Computed values

Q: What does DFT-PBEsol give for AgCd2TlS4 (I-42m)?
A: The elastic constant C44 is 23.45 GPa, the Voigt-Reuss-Hill Poisson ratio ν_VRH is 0.378, the longitudinal sound speed in the polycrystalline material is 3.807 km/s, the speed of sound (shear waves, polycrystal) is 1.686 km/s and the Debye temperature (elastic) is 194.2 K.

Task: estimate the PET-OMAD-S (machine-learned potential) result for In2GeSTe2 (P3m1).
Answer: elastic constant C44 23.98 GPa, Voigt-Reuss-Hill Poisson ratio ν_VRH 0.341, longitudinal sound speed in the polycrystalline material 3.456 km/s, speed of sound (shear waves, polycrystal) 1.698 km/s and Debye temperature (elastic) 193.0 K

Task: estimate the PET-OMat-S (machine-learned potential) result for Cu2MnSiS4 (I-42m).
Answer: elastic constant C44 41.63 GPa, Voigt-Reuss-Hill Poisson ratio ν_VRH 0.319, longitudinal sound speed in the polycrystalline material 5.707 km/s, speed of sound (shear waves, polycrystal) 2.940 km/s and Debye temperature (elastic) 370.4 K

Task: estimate the MACE-MPA-0 (machine-learned potential) result for Sc4GaC2Sb (P-6m2).
Answer: elastic constant C44 48.72 GPa, Voigt-Reuss-Hill Poisson ratio ν_VRH 0.238, longitudinal sound speed in the polycrystalline material 5.802 km/s, speed of sound (shear waves, polycrystal) 3.404 km/s and Debye temperature (elastic) 430.8 K

Q: What does SevenNet-l3i5 (machine-learned potential) give for ordered In0.2Al0.8As0.2Sb0.8 (R3m)?
A: The elastic constant C44 is 15.04 GPa, the Voigt-Reuss-Hill Poisson ratio ν_VRH is 0.339, the theoretical Vickers hardness (Hv, empirical model) is 2.554 GPa, the longitudinal sound speed in the polycrystalline material is 4.004 km/s, the speed of sound (shear waves, polycrystal) is 1.977 km/s and the Debye temperature (elastic) is 212.4 K.

Q: What does PET-OMat-S (machine-learned potential) give for rubidium manganese trichloride (P4/mbm) (remark: not the ground state)?
A: The elastic constant C44 is 16.11 GPa, the largest normal-mode wavenumber at the simulation cell's Brillouin-zone center is 252.7 cm-1, the Voigt-Reuss-Hill Poisson ratio ν_VRH is 0.291, the longitudinal sound speed in the polycrystalline material is 4.155 km/s, the speed of sound (shear waves, polycrystal) is 2.256 km/s and the Debye temperature (elastic) is 251.6 K.

Q: What does DFT (r2SCAN) give for the Rh-Ni compound Rh3Ni (I4/mmm) (remark: doubtful)?
A: The elastic constant C44 is 164.1 GPa, the Voigt-Reuss-Hill Poisson ratio ν_VRH is 0.278, the longitudinal sound speed in the polycrystalline material is 6.094 km/s, the speed of sound (shear waves, polycrystal) is 3.377 km/s and the Debye temperature (elastic) is 475.4 K.

Task: estimate the SevenNet-l3i5 (machine-learned potential) result for Sr2Bi2NiTe2O12 (R-3).
Answer: elastic constant C44 39.76 GPa, largest normal-mode wavenumber at the simulation cell's Brillouin-zone center 667.1 cm-1, Voigt-Reuss-Hill Poisson ratio ν_VRH 0.287, longitudinal sound speed in the polycrystalline material 4.657 km/s, speed of sound (shear waves, polycrystal) 2.547 km/s and Debye temperature (elastic) 357.1 K